Simulation summary

compound	space group	case	functional	result	expt.
CsRb2ReO4	I-4	biaxially strained by +1.6% in the (001) plane	PBEsol	minimum optical phonon frequency ω_min at the Γ point (imaginary modes negative) 54.35 cm-1; average high-frequency dielectric constant 3.309; directionally averaged long-wavelength refractive index 1.819; extraordinary minus ordinary refractive index -0.047	-
ordered HfSi1.5Ge0.5C2	R3m	under 6 GPa	PBEsol	minimum optical phonon frequency ω_min at the Γ point (imaginary modes negative) 27.53 cm-1	-
GeAs2STe3	R3m	-	r2SCAN+rVV10	minimum optical phonon frequency ω_min at the Γ point (imaginary modes negative) 17.85 cm-1	-
RbAsH2	Imm2	-	PBEsol	minimum optical phonon frequency ω_min at the Γ point (imaginary modes negative) 65.45 cm-1; average high-frequency dielectric constant 3.644; directionally averaged long-wavelength refractive index 1.909	-
Co8Sn	I4/mmm	-	PET-OMat-S (machine-learned potential)	minimum optical phonon frequency ω_min at the Γ point (imaginary modes negative) 113.1 cm-1	-
Ga4As3Bi	Amm2	-	PET-OMAD-S (machine-learned potential)	minimum optical phonon frequency ω_min at the Γ point (imaginary modes negative) 33.94 cm-1	-
MgHg3Te4	P-4m2	-	N12	minimum optical phonon frequency ω_min at the Γ point (imaginary modes negative) 21.43 cm-1	-
NbCoGa2	P4/mmm	lattice parameters set to VCoGa2 values	PET-OMat-S (machine-learned potential)	minimum optical phonon frequency ω_min at the Γ point (imaginary modes negative) 146.9 cm-1	-
CrB-type zirconium monosilicide	-	uniaxial strain ε = +1.2% along [010]	HISS	minimum optical phonon frequency ω_min at the Γ point (imaginary modes negative) 167.2 cm-1	-
Sr3Ti2ZrO9	P-3m1	biaxially strained by +1.2% in the (0001) plane	r2SCAN	minimum optical phonon frequency ω_min at the Γ point (imaginary modes negative) -57.13 cm-1; average high-frequency dielectric constant 5.079; directionally averaged long-wavelength refractive index 2.254; extraordinary minus ordinary refractive index -0.020	-
zinc-blende magnesium selenide	-	biaxially strained by +2.4% in the (111) plane	LDA	minimum optical phonon frequency ω_min at the Γ point (imaginary modes negative) 266.6 cm-1; average high-frequency dielectric constant 4.843; directionally averaged long-wavelength refractive index 2.201; extraordinary minus ordinary refractive index -0.007	unstrained MgSe (rock salt, Fm-3m): electronic permittivity = 5.9, refractive index = 2.44 (at 589 nm)
Rb2SeBr4	I4/mmm	+1% biaxial strain in the (110) plane	r2SCAN	minimum optical phonon frequency ω_min at the Γ point (imaginary modes negative) 27.44 cm-1; average high-frequency dielectric constant 3.157; directionally averaged long-wavelength refractive index 1.777	-
Ag2Cu3Al2	C2/m	-3% uniaxial strain along [001]	PET-MAD-S 1.6 (machine-learned potential)	minimum optical phonon frequency ω_min at the Γ point (imaginary modes negative) 90.93 cm-1	-
Be4S3O	P-43m	-	r2SCAN	minimum optical phonon frequency ω_min at the Γ point (imaginary modes negative) 255.4 cm-1; average high-frequency dielectric constant 4.793; directionally averaged long-wavelength refractive index 2.189; extraordinary minus ordinary refractive index 0.000	-
Rb3TeH	Pm-3m	-	PBEsol	minimum optical phonon frequency ω_min at the Γ point (imaginary modes negative) 40.76 cm-1	-
SrPtBi2	Cmmm	-	PBEsol	minimum optical phonon frequency ω_min at the Γ point (imaginary modes negative) 53.26 cm-1	-
FrInO2	I-42d	uniaxial strain ε = +1% along [100]	r2SCAN	minimum optical phonon frequency ω_min at the Γ point (imaginary modes negative) 57.76 cm-1; average high-frequency dielectric constant 3.730; directionally averaged long-wavelength refractive index 1.931	-
ordered PbHf0.5Ti0.5O3	Imm2	-	HSE06	minimum optical phonon frequency ω_min at the Γ point (imaginary modes negative) 39.56 cm-1	-
TiPtS2Se2	P-3m1	-	r2SCAN+D3(BJ)	minimum optical phonon frequency ω_min at the Γ point (imaginary modes negative) 31.88 cm-1	-
B27 titanium monosilicide	-	biaxially strained by -0.5% in the (001) plane	HSE06	minimum optical phonon frequency ω_min at the Γ point (imaginary modes negative) 177.2 cm-1	-
CuAlSnSe4	I-4	biaxially strained by -1% in the (001) plane	PET-OMAD-S (machine-learned potential)	minimum optical phonon frequency ω_min at the Γ point (imaginary modes negative) 59.24 cm-1	-
YGaH6	R-3m	biaxially strained by +2% in the (0001) plane, cell otherwise fixed	r2SCAN	minimum optical phonon frequency ω_min at the Γ point (imaginary modes negative) -574.7 cm-1	-
SrPb2Br5Cl	Cm	-	PBEsol	minimum optical phonon frequency ω_min at the Γ point (imaginary modes negative) 15.95 cm-1; average high-frequency dielectric constant 4.297; directionally averaged long-wavelength refractive index 2.073	-
TaNbW2C3	R3m	-	PET-MAD-S 1.6 (machine-learned potential)	minimum optical phonon frequency ω_min at the Γ point (imaginary modes negative) 60.25 cm-1	-